We ran r2SCAN+rVV10 on a-SiAsSe (atomic ratio Si:As:Se = 21:46:33) (remark: a learned potential made the glass) and found that its harmonic heat capacity at 500 K is 0.363 kJ/(kg K) and its harmonic heat capacity at 600 K is 0.366 kJ/(kg K). We ran r2SCAN+rVV10 on a-In–W–Si–O (28.9 at.% In, 4.8 at.% W, 2.9 at.% Si and 63.4 at.% O) (remark: a learned potential made the glass) and found that its harmonic heat capacity at 500 K is 0.420 kJ/(kg K) and its harmonic heat capacity at 600 K is 0.434 kJ/(kg K). When a-GeAsSbTe (atomic ratio Ge:As:Sb:Te = 22:29:10:39) is calculated with r2SCAN+rVV10 (remark: a learned potential made the glass), the harmonic heat capacity at 500 K is 0.247 kJ/(kg K) and the harmonic heat capacity at 600 K is 0.248 kJ/(kg K). We ran r2SCAN+rVV10 on a-AsSe9 (remark: a learned potential made the glass) and found that its harmonic heat capacity at 100 K is 0.230 kJ/(kg K), its harmonic heat capacity at 150 K is 0.269 kJ/(kg K), its harmonic heat capacity at 200 K is 0.287 kJ/(kg K), its harmonic heat capacity at 250 K is 0.297 kJ/(kg K), its harmonic heat capacity at 300 K is 0.303 kJ/(kg K) and its harmonic heat capacity at 400 K is 0.309 kJ/(kg K). We ran r2SCAN on CoHf amorphous alloy (atomic ratio Co:Hf = 82:18) (remark: a learned potential made the glass; some cells are partly ordered) and found that its harmonic heat capacity at 100 K is 0.188 kJ/(kg K), its harmonic heat capacity at 150 K is 0.242 kJ/(kg K), its harmonic heat capacity at 200 K is 0.268 kJ/(kg K), its harmonic heat capacity at 250 K is 0.282 kJ/(kg K), its harmonic heat capacity at 300 K is 0.290 kJ/(kg K) and its harmonic heat capacity at 400 K is 0.298 kJ/(kg K). When amorphous Ni75Cu17Si8 is calculated with r2SCAN (remark: a learned potential made the glass; some cells are partly ordered), the harmonic heat capacity at 500 K is 0.424 kJ/(kg K) and the harmonic heat capacity at 600 K is 0.428 kJ/(kg K). We ran r2SCAN+rVV10 on a-Y–Si–Lu–Hf–O (15.2 at.% Y, 8.2 at.% Si, 7.8 at.% Lu, 5.9 at.% Hf and 62.8 at.% O) (remark: a learned potential made the glass) and found that its harmonic heat capacity at 500 K is 0.437 kJ/(kg K) and its harmonic heat capacity at 600 K is 0.453 kJ/(kg K). When a-In–Al–Si–O (30.6 at.% In, 5.1 at.% Al, 3.5 at.% Si and 60.7 at.% O) is calculated with r2SCAN+rVV10 (remark: a learned potential made the glass), the harmonic heat capacity at 100 K is 0.174 kJ/(kg K), the harmonic heat capacity at 150 K is 0.254 kJ/(kg K), the harmonic heat capacity at 200 K is 0.316 kJ/(kg K), the harmonic heat capacity at 250 K is 0.363 kJ/(kg K), the harmonic heat capacity at 300 K is 0.398 kJ/(kg K) and the harmonic heat capacity at 400 K is 0.443 kJ/(kg K). We ran r2SCAN+rVV10 on a-Al–Sr–O (33 at.% Al, 8.8 at.% Sr and 58.2 at.% O) (remark: a learned potential made the glass) and found that its harmonic heat capacity at 500 K is 0.816 kJ/(kg K) and its harmonic heat capacity at 600 K is 0.855 kJ/(kg K). We ran r2SCAN+rVV10 on amorphous Hf85Zr15 oxide (remark: a learned potential made the glass) and found that its harmonic heat capacity at 100 K is 0.119 kJ/(kg K), its harmonic heat capacity at 150 K is 0.179 kJ/(kg K), its harmonic heat capacity at 200 K is 0.226 kJ/(kg K), its harmonic heat capacity at 250 K is 0.262 kJ/(kg K), its harmonic heat capacity at 300 K is 0.287 kJ/(kg K) and its harmonic heat capacity at 400 K is 0.320 kJ/(kg K). We ran r2SCAN+rVV10 on a-Y–Hf–O (35.3 at.% Y, 3.9 at.% Hf and 60.8 at.% O) (remark: a learned potential made the glass) and found that its harmonic heat capacity at 500 K is 0.476 kJ/(kg K) and its harmonic heat capacity at 600 K is 0.488 kJ/(kg K). When a-GeSbTeS (atomic ratio Ge:Sb:Te:S = 20:5:27:48) is calculated with r2SCAN+rVV10 (remark: a learned potential made the glass), the harmonic heat capacity at 500 K is 0.342 kJ/(kg K) and the harmonic heat capacity at 600 K is 0.346 kJ/(kg K). We ran r2SCAN+rVV10 on a-Si–Al–B–O–N (21.5 at.% Si, 8.4 at.% Al, 8.4 at.% B, 48 at.% O and 13.6 at.% N) (remark: a learned potential made the glass) and found that its harmonic heat capacity at 100 K is 0.249 kJ/(kg K), its harmonic heat capacity at 150 K is 0.407 kJ/(kg K), its harmonic heat capacity at 200 K is 0.545 kJ/(kg K), its harmonic heat capacity at 250 K is 0.663 kJ/(kg K), its harmonic heat capacity at 300 K is 0.763 kJ/(kg K) and its harmonic heat capacity at 400 K is 0.916 kJ/(kg K). We ran r2SCAN+rVV10 on a-Nb–Hf–O (22.5 at.% Nb, 7.1 at.% Hf and 70.4 at.% O) (remark: a learned potential made the glass) and found that its harmonic heat capacity at 500 K is 0.490 kJ/(kg K) and its harmonic heat capacity at 600 K is 0.508 kJ/(kg K). We ran r2SCAN+rVV10 on a-Ta–Hf–O (17.9 at.% Ta, 12.4 at.% Hf and 69.7 at.% O) (remark: a learned potential made the glass) and found that its harmonic heat capacity at 100 K is 0.123 kJ/(kg K), its harmonic heat capacity at 150 K is 0.180 kJ/(kg K), its harmonic heat capacity at 200 K is 0.224 kJ/(kg K), its harmonic heat capacity at 250 K is 0.257 kJ/(kg K), its harmonic heat capacity at 300 K is 0.282 kJ/(kg K) and its harmonic heat capacity at 400 K is 0.315 kJ/(kg K). When a-GeSe (atomic ratio Ge:Se = 5:95) is calculated with r2SCAN+rVV10 (remark: a learned potential made the glass), the harmonic heat capacity at 100 K is 0.229 kJ/(kg K), the harmonic heat capacity at 150 K is 0.267 kJ/(kg K), the harmonic heat capacity at 200 K is 0.286 kJ/(kg K), the harmonic heat capacity at 250 K is 0.296 kJ/(kg K), the harmonic heat capacity at 300 K is 0.302 kJ/(kg K) and the harmonic heat capacity at 400 K is 0.308 kJ/(kg K). When a-Al–Si–Y–O (21.4 at.% Al, 12.4 at.% Si, 3.8 at.% Y and 62.5 at.% O) is calculated with r2SCAN+rVV10 (remark: a learned potential made the glass), the harmonic heat capacity at 500 K is 0.903 kJ/(kg K) and the harmonic heat capacity at 600 K is 0.953 kJ/(kg K). We ran r2SCAN+rVV10 on a-Sn–Zr–In–Zn–O (25.8 at.% Sn, 3.8 at.% Zr, 3.1 at.% In, 1.7 at.% Zn and 65.6 at.% O) (remark: a learned potential made the glass) and found that its harmonic heat capacity at 500 K is 0.452 kJ/(kg K) and its harmonic heat capacity at 600 K is 0.467 kJ/(kg K). We ran r2SCAN+rVV10 on a-GeTeSe (atomic ratio Ge:Te:Se = 5:80:15) (remark: a learned potential made the glass) and found that its harmonic heat capacity at 500 K is 0.210 kJ/(kg K) and its harmonic heat capacity at 600 K is 0.211 kJ/(kg K). We ran r2SCAN+rVV10 on a-Ta–Zr–Ge–O (12.5 at.% Ta, 12.5 at.% Zr, 6.2 at.% Ge and 68.8 at.% O) (remark: a learned potential made the glass) and found that its harmonic heat capacity at 100 K is 0.153 kJ/(kg K), its harmonic heat capacity at 150 K is 0.231 kJ/(kg K), its harmonic heat capacity at 200 K is 0.291 kJ/(kg K), its harmonic heat capacity at 250 K is 0.336 kJ/(kg K), its harmonic heat capacity at 300 K is 0.371 kJ/(kg K) and its harmonic heat capacity at 400 K is 0.416 kJ/(kg K). We ran r2SCAN+rVV10 on a-SiB0.857C (mass density 2.308 g cm⁻³) (remark: a learned potential made the glass) and found that its harmonic heat capacity at 100 K is 0.199 kJ/(kg K), its harmonic heat capacity at 150 K is 0.390 kJ/(kg K), its harmonic heat capacity at 200 K is 0.569 kJ/(kg K), its harmonic heat capacity at 250 K is 0.724 kJ/(kg K), its harmonic heat capacity at 300 K is 0.850 kJ/(kg K) and its harmonic heat capacity at 400 K is 1.03 kJ/(kg K). When amorphous Ga71Mg29 oxide is calculated with r2SCAN+rVV10 (remark: a learned potential made the glass), the harmonic heat capacity at 500 K is 0.663 kJ/(kg K) and the harmonic heat capacity at 600 K is 0.687 kJ/(kg K). We ran r2SCAN on a-W4N (remark: a learned potential made the glass) and found that its harmonic heat capacity at 100 K is 0.0979 kJ/(kg K), its harmonic heat capacity at 150 K is 0.120 kJ/(kg K), its harmonic heat capacity at 200 K is 0.133 kJ/(kg K), its harmonic heat capacity at 250 K is 0.142 kJ/(kg K), its harmonic heat capacity at 300 K is 0.148 kJ/(kg K) and its harmonic heat capacity at 400 K is 0.155 kJ/(kg K). We ran r2SCAN+rVV10 on amorphous Ge40Si23S37 (remark: a learned potential made the glass) and found that its harmonic heat capacity at 500 K is 0.499 kJ/(kg K) and its harmonic heat capacity at 600 K is 0.507 kJ/(kg K).